| formula | space group | functional | volume per atom [Å³/atom] |
|---|---|---|---|
| MoPt3P5 | P3m1 | r2SCAN+rVV10 | 17 |